Computed values

rev-vdW-DF2 run on α-quartz SiO2(0001) covered with geminal silanols at a density of 9.7 nm⁻², band of the rock of CH3 bonded to Si (mixed with the antisymmetric Si-C stretch of CH3 bonded to Si; the 2nd highest in wavenumber of 3 such; 2 modes per cell) at the reacting site after the step O-H* + SiMe3(NMe2) → O-SiMe3* + HNMe2, slab model with a cell area of 1.4 nm² (remark: not checked against measurements; the product may have lower forms) finished: IR intensity per cell from the dynamic dipole normal to the surface = 5.6 km/mol
r2SCAN run on amorphous Ga-Zn oxide (Ga:Zn = 1:5), O atom (bonded to 4 Zn; 2.71 Å from the defect) at an O vacancy with one H 2.4 Å away (charge -1; as H on metal; the missing O was bonded to 4 Zn; the metals nearest to the vacant site are Zn at 1.6 Å, Zn at 1.6 Å, Zn at 1.8 Å, Zn at 2.3 Å and Zn at 3.2 Å) (remark: such values missed their lab check; a learned potential made the glass; the structure isn't a minimum in HSE06; it may ionize in a larger cell; metals trap two of the electrons, and in HSE06 such forms are almost never as stable as charge +1) finished: ¹⁷O quadrupolar coupling constant C_Q = 3.44 MHz, asymmetry parameter η of the electric field gradient tensor = 0.67
harmonic transition-state theory on r2SCAN+rVV10//rev-vdW-DF2 run on CH3OH(ads) → CH3O(ads) + H(ads) on Ru(10-15) with 1.2 nm⁻² of preadsorbed 2,4-dimethylpentadienyl, 1.69 nm² cell, dmpd: 2,4-dimethylpentadienyl (remark: the same calculation in rev-vdW-DF2 missed its lab check on clean surfaces' barriers) finished: log10 of the rate constant of the forward reaction in s⁻¹ at 200 °C = 9.9, log10 of the rate constant of the forward reaction in s⁻¹ at 300 °C = 10.4, log10 of the rate constant of the forward reaction in s⁻¹ at 400 °C = 10.8, log₁₀(k_−1/s⁻¹), reverse step, per site with θ = 1 for each reacting adsorbate, T = 300 °C = 2.4
rev-vdW-DF2 run on 2×2 adatom structure of clean Si(111), band of the bend of SiH bonded to two Cl and Si (the lower in wavenumber of 2 such; one mode per cell) at the reacting site after the step SiH2Cl2(g) → SiHCl2* + H* (at an adatom and the nearest rest atom (bare Si and bare Si)), slab model with a cell area of 1.5 nm² (remark: the product may have lower forms) finished: ν̃_harm = 700 1/cm